Simulation summary

| crystal | case | theory | remark | result |
|---|---|---|---|---|
| ordinary-density a-SiO2 constructed with a bond-switching algorithm | reaction Si-O + HCl → Si-Cl + H-O of one molecule with one Si-O bond, one typical bond, r = 1.62 Å, θ(Si–O–Si) = 127°, nearest neighbors of attacked Si: 4 O, of leaving O: 2 Si | r²SCAN+rVV10 | barely checked against measurements; the glass is a bond-switching model; probably about 0.2 eV too low, to judge by coupled cluster on molecules; the highest of 2 saddles | transition-state energy (relative to the free gas and the empty glass) 1.91 eV; activation barrier (from the molecule's lowest state beside the bond) 2.24 eV |
| amorphous Ga-Zn oxide (Ga:Zn = 1:5) | Zn atom (neighbours O at 1.91, 1.93, 2.00 and 2.02 Å; nearest metal Zn at 2.78 Å), defect-free, quenched sample 5 | r²SCAN | not checked against measurements; a learned potential made the glass | initial-state Zn 1s binding-energy shift (relative to its element's mean in the defect-free film) -0.23 eV |